| crystal | system | method | ¹⁴N Fermi contact hyperfine constant [MHz] | ¹⁴N anisotropic hyperfine constant b (A∥ = a + 2b) [MHz] | e²Qq/h (¹⁴N) [MHz] | atomic spin population (Voronoi partitioning) [electrons] |
|---|---|---|---|---|---|---|
| aluminium nitride (AlN) | Y-for-Al substitution next to a Zn-for-Al substitution (Y_Al–Zn_Al), charge +1, spin 1, about C1 symmetry, nucleus: N with 3 Al at 1.86 to 1.90 Å and 1 Zn at 1.93 Å, 2.95 Å from the atom with the most spin | DD-PBE0 on HSE06 geometries | 3.80 | 4.23 | 1.82 | 0.196 |